DFT results

Compound & Space group & Method & Remark & Energy of mixing from SnGe2N4 and SiGe2N4 in the Imma structure [meV/atom] \\
\hline
monoclinic SnSiGe$_{4}$N$_{8}$ & C2/m & RPBE & doubtful: it includes the strain energy of another functional's geometry & 30.82 \\